{"compound": "CrO", "space_group": "P42/mmc", "system": "-1.6% biaxial strain parallel to (001)", "method": "SCAN", "volume [Å³/atom]": 11.3}
{"compound": "AlTaO4", "space_group": "Pnc2", "method": "SevenNet-l3i5 (machine-learned potential)", "bulk modulus [GPa]": 200}
{"compound": "CuAu-I-type Ga2AsSb", "method": "PET-OMat-S (machine-learned potential)", "elastic constant C44 [GPa]": 42.03, "Poisson's ratio (Hill average)": 0.236, "Vickers hardness (empirical estimate) [GPa]": 4.958, "longitudinal speed of sound in a polycrystal [km/s]": 4.279, "transverse speed of sound in a polycrystal [km/s]": 2.514, "elastic Debye temperature [K]": 277.0}
{"compound": "RuCoNi", "space_group": "P21/m", "system": "+1% biaxial strain parallel to (100)", "method": "CHGNet 0.3.0 (machine-learned potential)", "energy relative to the unstrained cell [meV/atom]": 1.513, "mean in-plane stress, positive in tension [GPa]": 1.903}